First-principles data

Formula; Space group; Functional; Result
antiperovskite Co3AlC; -; r²SCAN; "largest atomic moment 0.99 μB; magnetisation 0.65 T; size of the spin polarisation at Fermi level 5 %; lead of parallel spins over the best other order 19 meV per magnetic atom"
Mg2ZnP2; P3m1; LAK; volume 18.5 Å³/atom
Mn2Pd3; I4/mmm; r²SCAN; formation energy -0.48 eV/atom
LiFeAlH6; P63; PBEsol; "shear modulus 32 GPa; Young's modulus 78 GPa"